Calculated properties

monoclinic hafnium(IV) oxide, $\mathrm{Rh_{i}}$, charge 0, spin 1/2, about C1 symmetry, nucleus: O with 3 Hf at 2.09 to 2.15 Å and 1 Rh at 2.17 Å, 2.17 Å from the atom with the most spin; r2SCAN on HSE06 geometries (remark: this charge is never the stable one); ¹⁷O NQCC -2.50 MHz; local spin population from Voronoi analysis 0.057 electrons